Calculated properties

## monoclinic Ba$_3$Pd$_2$Sb$_4$ (barium palladium antimonide) (C2/m)
r2SCAN+rVV10 results
absorptive part ε$_2$ of the interband dielectric function averaged from 800 to 2500 nm: 11

## monoclinic intermetallic Sr$_3$Ga$_4$Sn$_2$ (C2/m)
DFT (r2SCAN) results
second-order elastic constant C$_{46}$: -8.2 GPa

## tetragonal CaRhCuGe$_2$ (calcium rhodium copper germanide) (I$\bar{4}$m2)
DFT (r2SCAN) results
R at λ = 450 nm: 36 %
R at λ = 550 nm: 38 %
R at λ = 633 nm: 55 %
R at λ = 650 nm: 60 %

## rhombohedral RbBe$_2$RhF$_8$ (rubidium beryllium rhodium fluoride) (R$\bar{3}$m)
r2SCAN shifted to the HSE06 gap results
direct optical absorption onset E$_{onset}$ at 1 μm⁻¹: 4.69 eV
calculated absorption onset relative to the band gap: 0.13 eV
direct optical absorption onset E$_{onset}$ at 10 μm⁻¹: 6.28 eV
direct absorption coefficient at 589 nm: 0.00 per μm
ideal solar cell efficiency η (thickness L = 0.5 μm, direct absorption): 0.0 %